orthorhombic ZnBeO₂ (zinc beryllium oxide) in Pna2₁, temperature: 300
functional: HSE06 hybrid DFT
lattice thermal conductivity along the most conductive direction at 300 K from the Boltzmann transport equation with HSE06: 23.82 W/m·K
HSE06-BTE average κ_lat at 300 K with no isotope scattering: 23.71 W/m·K
relative contribution of four-phonon processes to the scattering of heat-carrying modes at 300 K, from the Boltzmann transport equation with HSE06: 3.7 %
Λ_50 at 300 K (phonon BTE, HSE06): 196.2 nm
κ_ph(300 K) along a from HSE06 Boltzmann transport calculations: 20.34 W/m·K
b-axis lattice thermal conductivity at 300 K (HSE06, phonon BTE): 23.74 W/m·K

Ta2N in P-3m1
functional: r2SCAN meta-GGA
magnetization M: 0.0 μ_B/atom

Ga2SbS4 in P4/nnc
functional: r2SCAN+rVV10
modulus of rigidity (G): 24 GPa
modulus of elasticity: 57 GPa

monoclinic intermetallic Pd₃AgBi in P2₁/m
functional: r2SCAN meta-GGA
theoretical density: 12.20 g/cm³
E_hull (compound itself excluded from the hull): 24 meV atom⁻¹
atomization energy per atom: 3.67 eV per atom
electronic DOS g(E_F): 0.43 per eV per atom

barite-type BaSeO₄
functional: HSE06 hybrid DFT
calculated E_gap: 6.2 eV

hexagonal Ca₃La₃(BO₃)₅ in P6₃mc
functional: HSE06 hybrid DFT
calculated direct gap E_g^dir: 6.54 eV
calculated band gap including spin-orbit coupling: 6.55 eV

CaLa2Te4 in I-42d, (001) surface
functional: r2SCAN+rVV10
surface energy per unit area: 0.7 J/m^2

AgZn2GaSe4 in I-42m
functional: r2SCAN meta-GGA
largest eigenvalue of κ_lat (r2SCAN, phonon BTE, T = 300 K): 3.00 W/m·K

Mg3AsN in Pnma
functional: r2SCAN meta-GGA
cell volume per atom: 15 Å³/atom

monoclinic NaCa₂OsO₆ (sodium calcium osmium oxide) in P2₁/c, (010)-oriented surface
functional: r2SCAN meta-GGA
surface energy per unit area: 0.8 J/m^2

Y3As2Te in P-3m1
functional: r2SCAN meta-GGA
ρ_ph(300 K) along the best-conducting direction (r2SCAN): 15.47 μΩ cm

rhombohedral NaLu₂F₇ (sodium lutetium fluoride) in R3̄m
functional: HSE06 hybrid DFT
calculated E_gap: 9.0 eV